When an O atom (neighbours Zn at 1.85 Å (which has 3 O), Zn at 1.91 Å (4 O), In at 2.08 Å (6 O)) in InGaZnO4 (amorphous, low density, 4.75 g/cm³) (quenched sample no. 2, free of defects, convolved with a 1 eV broadening function, energies calibrated on the observed peak of ZnO) is calculated with r2SCAN with half a core hole (remark: not checked against measurements; a learned potential made the glass), the O K-edge absorption cross section at the 1st of 3 peaks is 0.91 Mb, the σ_peak (O K-edge, 2nd of 3 peaks) is 1.09 Mb and the photoabsorption cross-section σ at the 3rd of 3 O K-edge peaks is 0.77 Mb.